Simulation summary

According to HSE06 hybrid DFT, Ga4N2PAs (Pm) has a lowest optical phonon at the zone centre (negative if imaginary) of 66.19 cm⁻¹.
According to PET-MAD-S 1.6 (machine-learned potential), Zn₂HgCd₃Te₆ (Cm) has a lowest optical phonon at the zone centre (negative if imaginary) of 23.89 cm⁻¹.